1. SrBi2Se4 [R-3m]: the study of doping limits (r²SCAN+rVV10, against HSE06's band edges) n-type pinning energy below the CBM 0.36 eV, p-type pinning level E_pin − E_VBM 0.77 eV
2. tetragonal In5AgSe8 [P-42m]: the study of doping limits (r²SCAN+rVV10, against HSE06's band edges) n-type pinning energy below the CBM -0.13 eV, p-type pinning level E_pin − E_VBM 0.48 eV
3. tetragonal ordered CuIn0.5Ga0.5Te2 [I-4]: the study of doping limits (r²SCAN, against HSE06's band edges) n-type pinning energy below the CBM 0.43 eV, p-type pinning level E_pin − E_VBM -0.29 eV, lower of the n-type and p-type doping limits -0.29 eV
4. monoclinic HgY2O4 [C2/m]: the study of doping limits (r²SCAN, against HSE06's band edges) n-type pinning energy below the CBM 0.81 eV, p-type pinning level E_pin − E_VBM 1.09 eV
5. CuAu-type In0.5Ga0.5As: the study of doping limits (r²SCAN+rVV10, against HSE06's band edges) n-type pinning energy below the CBM -0.78 eV, p-type pinning level E_pin − E_VBM -0.66 eV, lower of the n-type and p-type doping limits -0.78 eV
6. Bi4MgTe7 [P-3m1]: the study of doping limits (r²SCAN+rVV10, against HSE06's band edges) n-type pinning energy below the CBM 0.302 eV, p-type pinning level E_pin − E_VBM 0.31 eV
7. Mg2GeSe4 [Pnma]: the study of doping limits (r²SCAN+rVV10, against HSE06's band edges) n-type pinning energy below the CBM 0.29 eV, p-type pinning level E_pin − E_VBM 0.18 eV, lower of the n-type and p-type doping limits 0.18 eV
8. monoclinic Cd2TeO5 [C2/c]: the study of doping limits (r²SCAN, against HSE06's band edges) n-type pinning energy below the CBM -0.64 eV, p-type pinning level E_pin − E_VBM 1.52 eV
9. Mg2ZnO3 [Cmc21]: the study of doping limits (r²SCAN, against HSE06's band edges) n-type pinning energy below the CBM -0.80 eV, p-type pinning level E_pin − E_VBM 0.21 eV
10. tetragonal Sr12Al14O33 (S12A7) [I-4]: the study of doping limits (r²SCAN, against HSE06's band edges) n-type pinning energy below the CBM -0.38 eV, p-type pinning level E_pin − E_VBM 1.15 eV, lower of the n-type and p-type doping limits -0.38 eV
11. Ag2InGaTe4 [I-4]: the study of doping limits (r²SCAN, against HSE06's band edges) n-type pinning energy below the CBM 0.14 eV, p-type pinning level E_pin − E_VBM -0.15 eV, lower of the n-type and p-type doping limits -0.15 eV
12. monoclinic HfAgRbTe3 [P2_1/m]: the study of doping limits (r²SCAN+rVV10, against HSE06's band edges) n-type pinning energy below the CBM -0.10 eV, p-type pinning level E_pin − E_VBM -0.69 eV
13. tetragonal ordered Hg0.5Zn0.5GeAs2 [I-4]: the study of doping limits (r²SCAN+rVV10, against HSE06's band edges) n-type pinning energy below the CBM -0.34 eV, p-type pinning level E_pin − E_VBM -0.01 eV
14. KMgSb [P4/nmm]: the study of doping limits (r²SCAN+rVV10, against HSE06's band edges) n-type pinning energy below the CBM -0.12 eV, p-type pinning level E_pin − E_VBM -0.63 eV, lower of the n-type and p-type doping limits -0.63 eV
15. rhombohedral CaSnO3 (calcium stannate) [R-3]: the study of doping limits (r²SCAN, against HSE06's band edges) n-type pinning energy below the CBM 0.14 eV, p-type pinning level E_pin − E_VBM 1.72 eV, lower of the n-type and p-type doping limits 0.14 eV
16. rhombohedral ScBi3O6 [R-3]: the study of doping limits (r²SCAN, against HSE06's band edges) n-type pinning energy below the CBM 1.36 eV
17. Cd2Sn2As3P [C2]: the study of doping limits (r²SCAN, against HSE06's band edges) n-type pinning energy below the CBM -0.78 eV, p-type pinning level E_pin − E_VBM -0.01 eV
18. monoclinic AgP2 (silver diphosphide) [P2_1/c]: the study of doping limits (r²SCAN, against HSE06's band edges) n-type pinning energy below the CBM 0.405 eV, p-type pinning level E_pin − E_VBM -1.12 eV
19. chalcopyrite SnBeAs2: the study of doping limits (r²SCAN, against HSE06's band edges) n-type pinning energy below the CBM 0.09 eV, p-type pinning level E_pin − E_VBM -0.37 eV, lower of the n-type and p-type doping limits -0.37 eV
20. trigonal ordered CuIn0.5Ga0.5O2 [P-3m1]: the study of doping limits (r²SCAN, against HSE06's band edges) n-type pinning energy below the CBM 0.77 eV, p-type pinning level E_pin − E_VBM -0.45 eV, lower of the n-type and p-type doping limits -0.45 eV
21. In4GeAs2Te [I-42m]: the study of doping limits (r²SCAN+rVV10, against HSE06's band edges) n-type pinning energy below the CBM -0.38 eV, p-type pinning level E_pin − E_VBM 0.43 eV
22. CdTe (cadmium telluride): the study of doping limits (r²SCAN, against HSE06's band edges) n-type pinning energy below the CBM -0.44 eV, p-type pinning level E_pin − E_VBM -0.25 eV, higher of the two doping limits, each measured into the gap from its band edge -0.25 eV
23. monoclinic Sn2InBi3Se8 [C2/m]: the study of doping limits (r²SCAN+rVV10, against HSE06's band edges) n-type pinning energy below the CBM -0.03 eV, p-type pinning level E_pin − E_VBM 0.48 eV, higher of the two doping limits, each measured into the gap from its band edge 0.48 eV
24. Ba2YInTe5 [Cmc21]: the study of doping limits (r²SCAN+rVV10, against HSE06's band edges) n-type pinning energy below the CBM -0.26 eV, p-type pinning level E_pin − E_VBM -0.13 eV, lower of the n-type and p-type doping limits -0.26 eV